* tetragonal zirconium(IV) silicate (No. 141), N_O center: r2SCAN with HSE06 band edges (remark: a further charge may be stable; this method missed its lab check) lowest stable charge -1 e
* SiH3Cl on NiSi(111) with mixed Ni/Si termination and an iPr-dad precoverage of 0.6 per nm², 1.54 nm² cell, iPr-dad: 1,4-diisopropyl-1,4-diazabutadiene: rev-vdW-DF2 (remark: an adsorbed state may be short-lived) Si-H bond length within the adsorbate 1.49 Å, Si-Cl bond length within the adsorbate 2.09 Å
* clean AlN (10-10) facet, reaction Ga(C2H5)3(g) → Ga(C2H5)2* + C2H5* (dissociative adsorption; Ga(C2H5)2 goes to the N atom and C2H5 to the Al atom) at two top atoms that face each other across a trough (bare Al and bare N), 1.23 nm² supercell: transition-state theory on r2SCAN+rVV10 (remark: this method missed its lab check on barriers; a higher saddle may lie on the way) log10 of the rate constant of crossing the barrier in s⁻¹ (from the adsorbed state, 1100 °C) 11.2, log10 of the rate constant of crossing the barrier in s⁻¹ (from the adsorbed state, 1350 °C) 11.5, log10 of the rate constant of crossing the barrier in s⁻¹ (from the adsorbed state, 1600 °C) 11.7
* 4H-SiC (P63mc), Cl on C's site next to P on Si's site, 4H polytype, charge -1, spin 1/2, on the hexagonal site of C and the quasi-cubic site of Si, about C1 symmetry, nucleus: P with 3 C at 1.80 to 1.81 Å and 3 Si at 2.47 to 2.48 Å, part of the defect, 4.19 Å from the atom with the most spin: DD-PBE0 on HSE06 geometries (remark: rough, as it's sensitive to the k-mesh; the isotropic part lacks core polarization) isotropic ³¹P hyperfine coupling a 1.48 MHz, axial ³¹P hyperfine coupling b (A∥ = a + 2b) 1.87 MHz
* transition state of the gas-phase protolysis TiCpCl3 + HI → TiCl3I + CpH, reaction path with 2S+1 = 1: ωB97X-D3(BJ) magnitude of the imaginary frequency 350 cm-1, total Hirshfeld charge on the first reactant's atoms 0.06 e
* 2H-tungsten(IV) selenide, (Ta_W + H_i) complex, 2H polytype, at the measured lattice, charge 0, C2v symmetry, local vibrational mode: the 2nd highest of 3: DFT (r2SCAN) harmonic wavenumber 1366 cm-1, harmonic wavenumber (D in place of the defect's H) 968 cm-1
* non-crystalline In–Ga–Zn oxide with [In]:[Ga]:[Zn] = 5:1:6, O atom (bonded to 4 Zn; 2.90 Å from the defect) at an O vacancy with one H 3.7 Å away (charge -1; as H on metal; the missing O was bonded to 2 In and 2 Zn; the metals nearest to the vacant site are Zn at 1.8 Å, In at 2.0 Å, Zn at 2.3 Å, In at 2.7 Å and In at 3.4 Å): DFT (r2SCAN) (remark: not checked against measurements; a learned potential made the glass; it may ionize in a larger cell; metals trap two of the electrons, and in HSE06 such forms are almost never as stable as charge +1; without the cell's charged background, about 0.2 eV higher per unit of positive charge; with the core hole its sign may differ) initial-state O 1s binding-energy shift (relative to its element's mean in the defect-free film) 0.03 eV, initial-state O 1s binding-energy shift (relative to the same atom without the defect) -0.06 eV
* monoclinic hafnium dioxide (No. 14), (Ti_Hf + Zr_Hf) complex, -1 charge state, S = 1/2, symmetry close to C1: DD-PBE0 on HSE06 geometries net spin on all the Hf atoms 0.02 electrons, net spin on all the O atoms 0.08 electrons, net spin on all the Ti atoms 0.90 electrons, net spin on all the Zr atoms 0.00 electrons
* gas-phase dissociation LaCp2(SH) → LaCp(SH) + Cp: PBE0-D3(BJ)//ωB97X-D3(BJ) (remark: not checked against measurements) bond dissociation energy at 0 K 4.32 eV
* elemental silicon, (Ga_Si + Ni_i) complex, charge-state-specific ground-state geometry: hybrid DFT (HSE06) change in formation energy at a hydrostatic volume change of -1.5% (charge 0) 97 meV, change in formation energy at a hydrostatic volume change of +1.5% (charge 0) -94 meV, change in formation energy at -2% biaxial strain in the (001) plane in the most favourable orientation (charge 0) 108 meV, change in formation energy at +2% biaxial strain in the (001) plane in the most favourable orientation (charge 0) -183 meV, change in formation energy at -1% strain under uniaxial stress along [110] in the most favourable orientation (charge 0) 2 meV, change in formation energy at +1% strain under uniaxial stress along [110] in the most favourable orientation (charge 0) -53 meV
* non-crystalline In–Ga–Zn oxide with [In]:[Ga]:[Zn] = 1:3:6, Zn atom (bonded to 4 O; 3.46 Å from the defect) at an O vacancy with one H 3.6 Å away (charge -1; as H on metal; the missing O was bonded to 4 Zn; the metals nearest to the vacant site are Zn at 1.6 Å, In at 1.6 Å, Zn at 1.9 Å, Zn at 3.3 Å and Zn at 3.5 Å): DFT (r2SCAN) (remark: not checked against measurements; a learned potential made the glass; metals trap two of the electrons, and in HSE06 such forms are almost never as stable as charge +1; without the cell's charged background, about 0.2 eV higher per unit of positive charge; with the core hole its sign may differ) initial-state Zn 1s binding-energy shift (relative to its element's mean in the defect-free film) 0.21 eV, initial-state Zn 1s binding-energy shift (relative to the same atom without the defect) 0.18 eV
* O penetration into Ru(10-10), adsorbed oxygen at 10.1 atoms per nm² (7 per cell), only the most loosely bound atom below the surface, moving from its most favorable site at most 2.15 Å deep to the most favorable one between 2.15 and 4.3 Å deep: BEEF-vdW on rescaled rev-vdW-DF2 geometries (remark: not checked against measurements; the saddle leads to a state with another adatom moved) overall barrier (without zero-point energy) 1.92 eV
* periodic (111) heterostructure of alternating BaTiO3 and CaTiO3 perovskite layers, 1 and 1 cation planes in turn, stress-free, space group R3, pseudocubic axes a ≤ b ≤ c, single domain at 0 K and fixed strain: r2SCAN+rVV10 with PBEsol's Born charges and ε∞ (remark: this method missed its lab check; the cell is polar, so this may be a frozen ferroelectric's response) permittivity between fields of ±1 MV/cm (normal to the layers) 65.1, polarization induced by 1 MV/cm (normal to the layers, in the stiffer sense) 5.46 μC/cm², energy density stored at 1 MV/cm (normal to the layers, in the stiffer sense) 2.71 J/cm³, polarization induced by 1 MV/cm (normal to the layers, in the softer sense) 5.89 μC/cm², energy density stored at 1 MV/cm (normal to the layers, in the softer sense) 3.01 J/cm³
* NbB2 (P6/mmm), interstitial Zn: RPBE on r2SCAN geometries (remark: not checked against measurements; it pushes an atom of B off its site) solution energy (against bulk Zn) 7.39 eV
* the reaction TaF5* + H* → TaF4* + HF* on Al-terminated Al3Ta(110) precovered with 17.2 H per nm², 1.4 nm² cell: r2SCAN+rVV10//rev-vdW-DF2 (remark: the same calculation in rev-vdW-DF2 missed its lab check on clean surfaces' barriers; the barrier may be too high, as the path starts above the reactants' lowest state; the surface itself rearranges; the layer rearranges into a higher form than its reference, and a lower one may exist; the search may have missed a lower arrangement of the layer; may include a further rebuilding of the surface; only an estimate, as no saddle converged; it binds differently on the clean surface) energy of the transition state less that on the clean surface, both relative to the gas 3.51 eV
* inward diffusion of H at the Mo(111) surface, the most weakly bound atom of an adsorbed layer of 15.5 H atoms/nm² (8 per cell), with the others left on the surface, from its most stable site up to 2.15 Å deep to that 2.15 to 4.3 Å deep: r2SCAN+rVV10 on rescaled rev-vdW-DF2 geometries (remark: not checked against measurements; the saddle leads to a state with another adatom moved) overall barrier (without zero-point energy) 0.33 eV
* α-Al2O3(0001) (initially bare) modified by replacing O with 2 F, 10.2 nm⁻², recoil ejection of AlF from the surface, kick along the outward surface normal applied to AlF as a unit, bridging ligands included, 1 Al-O, 3 Al-F and 1 F-Al surface bonds, Al 2.74 Å beneath the topmost atom, 1.37 nm² supercell, T = 0 K: DFT (r2SCAN) (remark: not checked against measurements) frozen-atom removal energy (to take neutral AlF far away with every atom frozen) 14.23 eV
* GeH(SiH3)2-SiH3 + CH3C(O)OOH reaction in water (Ge-Si bond oxidation, cluster model of SiGe), 3 additional explicit water molecules, 1 M etchant, single-step oxidation: r2SCAN-D4/SMD//B3LYP-D4 (remark: this method missed its lab check) Gibbs energy of the transition state relative to the separated reactants (Ge-O forms, Si-O forms, Ge-Si breaks, O-O breaks and 4 H transfers, 25 °C) 66.7 kJ/mol
* α-cristobalite SiO2(101) with 4.9 F atoms per nm², ligand transfer F* + Al(C2H5)3 → C2H5* + AlF(C2H5)2, which hands C2H5 to a top Si atom (originally bonded to 3 O and 1 F), 1.63 nm² supercell: transition-state theory on ωB97M-V//r2SCAN+rVV10 (remark: r2SCAN+rVV10 missed its lab check on barriers; a higher saddle may lie on the way) log10 of the rate constant of crossing the barrier in s⁻¹ (from the adsorbed state, 150 °C) 2.4, log10 of the rate constant of crossing the barrier in s⁻¹ (from the adsorbed state, 250 °C) 4.2, log10 of the rate constant of crossing the barrier in s⁻¹ (from the adsorbed state, 350 °C) 5.4
* the reactant complex of the gas-phase ligand exchange SiHCl(CH3)2 + BH3 → SiH2ClCH3 + BH2CH3, singlet: ωB97X-D3(BJ) Si-C distance (bond that the reaction breaks) 1.85 Å, Si-C Mayer bond order (bond that the reaction breaks) 1.18, B-H distance (bond that the reaction breaks) 1.23 Å, B-H Mayer bond order (bond that the reaction breaks) 0.65, Si-H distance (bond that the reaction forms) 1.90 Å, Si-H Mayer bond order (bond that the reaction forms) 0.28
* Si vacancy near the SiO2/relaxed Si0.25Ge0.75(001) interface, 2.4 angstroms inside the Si0.25Ge0.75 from interface 1, at a site with 2 Ge and 2 Si bonds: DFT (r2SCAN) (remark: one site in one model; shallow levels aren't counted; the defect moves or rebonds away from this site; includes a wider rearrangement of the stack; its rebonding leaves an atom further out short of a bond) stable charge with the Fermi level at the VBM of Si0.25Ge0.75 0.00 e, stable charge with the Fermi level at the CBM of Si0.25Ge0.75 -3 e
* reaction Si2Cl6* → 2 SiCl3* on Ni-terminated δ-Ni2Si(100) (axes b < a < c) precovered with 1.9 PF3 per nm², supercell area of 1.05 nm²: harmonic transition-state theory on rev-vdW-DF2 (remark: this method missed its lab check on clean surfaces' barriers; close to its periodic image, so may depend on the cell's size; any barrier to entering the layer is left out; only an estimate, as no saddle converged) log10 of the reaction probability per collision from the gas (300 °C, if the layer doesn't block it) -0.8
* Sn at the Σ7 symmetric tilt GB with (321) boundary plane and [-111] rotation axis in fcc Rh, one impurity atom per 0.81 nm²: DFT (r2SCAN) (remark: this method missed its lab check) segregation energy from a substitutional site in bulk Rh (negative if bound) (most stable site) -0.28 eV
* sinoite (disilicon dinitride oxide), (C_N + N_O) complex, charge -1, spin 1/2, about C1 symmetry, nucleus: Si with 1 O at 1.63 Å, 2 N at 1.72 to 1.74 Å and 1 C at 1.79 Å, 1.79 Å from the atom with the most spin: r2SCAN on HSE06 geometries net spin on the atom (in its Voronoi cell) 0.017 electrons